MgCu2GeTe4 in I-42m, #121 by HISS → hole mass (harmonic mean over directions) 0.241 m_e
Zr2AuCu in P4/mmm, #123 by AM05 → volume 18.1 Å³/atom